Calculated properties

With HSE06 on r2SCAN geometries, we obtain for a Zn atom (bonded to 4 O; to 5 O without the defect; 2.21 Å from the defect) at interstitial H (charge -1; as a hydroxyl; nearest metals Zn at 2.2 Å, Zn at 2.3 Å, In at 2.5 Å, In at 2.6 Å and In at 2.7 Å) in amorphous InGaZnO4 (cooled at 270 K/ps) (remark: such values missed their lab check; a learned potential made the glass; metals trap two of the electrons, and in HSE06 such forms are almost never as stable as charge +1; includes a lasting rearrangement of the glass) a ⁶⁷Zn NQCC (C_Q) of -22.2 MHz.